DFT-r2SCAN gives Ni at the Σ9 (221)[1-10] symmetric tilt grain boundary in fcc Ag (one solute atom per 0.76 nm²) (remark: not checked against measurements) an E_seg^FS (substitutional site in bulk Ag → as-cleaved surface site, negative = bound) of 0.32 eV.